{"formula": "HfNi2Si2(100) slab", "sg": "No. 139", "case": "3.7 Å slab", "xc": "WC", "remark": "doubtful: it includes the strain energy of another functional's geometry", "surface formation energy [J/m²]": 2.43}